Computed values

PET-OMAD-S (machine-learned potential) run on Ti2Cd (space group I4/mmm, tetragonal) finished: lowest optical phonon at the zone centre (negative if imaginary) = 108.1 cm⁻¹
MACE-MPA-0+D3(BJ) (machine-learned potential) run on ordered MoSe0.25S1.75 (space group Cm, monoclinic) finished: formation energy = -0.95 eV per atom